Simulation summary

crystal  system  theory  remark  q (E_VBM ≤ EF ≤ E_CBM, Si0.75Ge0.25) [e]
SiO2 on Si0.75Ge0.25(001) strained to Si  Si dangling bond (backed by two Si and one Ge, a model of the Pb1 centre) with B in place of the Si near the interface, 1.0 Å into the Si0.75Ge0.25 from interface 1  DFT (r2SCAN)  one site in one model; shallow levels aren't counted  0.00
Si dangling bond (backed by two Si and one Ge) with added NH2 near the interface of HfO2/SiO2 on Si0.75Ge0.25(001) strained to Si  0.5 Å beneath interface 1 in Si0.75Ge0.25, upper (001) Si0.75Ge0.25–SiO2 interface  DFT (r2SCAN)  one site in one model; shallow levels aren't counted; a lower structure may be missing; its depth differs with its charge  0.00